First-principles data

With DD-PBE0 on HSE06 geometries, we obtain for a Si–Sc defect pair (Si_{Hf}–Sc_{Hf}) in monoclinic HfO2 (charge -2, spin 1/2, about C1 symmetry, nucleus: Hf with 7 O at 2.03 to 2.25 Å, 3.44 Å from the atom with the most spin) (remark: the isotropic part lacks core polarization) an isotropic ¹⁷⁷Hf hyperfine coupling a of 14.6 MHz and an axial ¹⁷⁷Hf hyperfine coupling b (A∥ = a + 2b) of 0.98 MHz.